First-principles data

HSE06 + spin-orbit coupling predicts that conduction electrons in barium lanthanum bismuth oxide Ba₂LaBiO₆ (C2/m, no. 12) has a maximum PF/τ at 300 K with a Seebeck coefficient of at least 100 μV/K in magnitude of 3.0 ×10¹⁰ W/(m K² s) and a maximum PF/τ at 600 K with a Seebeck coefficient of at least 100 μV/K in magnitude of 19 ×10¹⁰ W/(m K² s).
r²SCAN + spin-orbit coupling gives conduction electrons in GeS (P2₁/m, no. 11) (remark: The undoped crystal's own electrons and holes change the coefficient by 10 μV/K or more up to 10¹⁹ per cm³ at 600 K and up to 10¹⁹ at 900 K, and the second set's often at heavier doping and lower temperature too. Those values hang on the gap, and on giving electrons and holes the same relaxation time. r2SCAN usually makes a gap too narrow. HSE06 gives these bands a gap of 0.47 eV) a max. power factor/τ (T = 300 K) of 2.8 ×10¹⁰ W/(m K² s), a max. power factor/τ (T = 600 K) of 9.1 ×10¹⁰ W/(m K² s) and a max. power factor/τ (T = 900 K) of 24 ×10¹⁰ W/(m K² s).
HSE06 + spin-orbit coupling gives holes in Ag2MgSnS4 (P-42m) a maximum PF/τ at 300 K with a Seebeck coefficient of at least 100 μV/K in magnitude of 12 ×10¹⁰ W/(m K² s).
HSE06 + spin-orbit coupling gives conduction electrons in magnesium tungsten oxide Mg₃WO₆ (R3̄, no. 148) a max. power factor/τ (T = 300 K) of 15 ×10¹⁰ W/(m K² s), a max. power factor/τ (T = 600 K) of 17 ×10¹⁰ W/(m K² s) and a max. power factor/τ (T = 900 K) of 15 ×10¹⁰ W/(m K² s).